1. Ti3Cu2Ga (P4/mmm): r2SCAN electric field gradient V_zz at Cu -2.97 ×10²¹ V/m², EFG asymmetry (Cu) 0.00, Cu NQCC (absolute value) 15.8 MHz, position of the highest-frequency peak in the copper NQR spectrum 7.91 MHz, electric field gradient V_zz at Ga -8.40 ×10²¹ V/m², EFG asymmetry (Ga) 0.00
2. NiRhIn₂ (P4/mmm): r2SCAN electric field gradient V_zz at In -1.04 ×10²¹ V/m², EFG asymmetry (In) 0.00, In NQCC (absolute value) 19.3 MHz, position of the highest-frequency peak in the indium NQR spectrum 3.22 MHz